Task: estimate the r²SCAN+rVV10 result for a free-standing Hf0.5Zr0.5O2 slab (parent phase: polar orthorhombic Pca21, orientation: (101), cation layers: 8) (polar axis c, Hf and Zr in alternate planes, with 1 × (3 O replaced by 2 N) on each face per 37 Å² cell, faces named by its polarization as cut) (remark: not checked against measurements; the film left that phase as it relaxed, and what it became depends on the search).
Answer: average metal–oxygen bond distance for O bonded to 3 cations at the negatively poled surface 2.14 angstrom and avg. O Bader charge (bound to 3 cations, negative polar face) -1.33 e